Computed values

Task: estimate the r2SCAN+rVV10 result for a gain peak (mostly the antisymmetric Si-H stretch of SiH3 bonded to Si) in the infrared difference spectrum (after less before, reacting groups only, field normal to the surface, 20 cm-1 line width) of the step Si2H6(g) → Si2H5* + H* (at the two atoms of one dimer (bare Si and bare Ge)) on Si(001)-2×1 with all other surface sites capped by H (2.4 nm² cell) (remark: not checked against measurements; this method's intensities are noisy on Si and Ge, and weak ones by twofold or more; the product may have lower forms).
Answer: ΔI_IR gained per cell (equal-height single line) 61 km/mol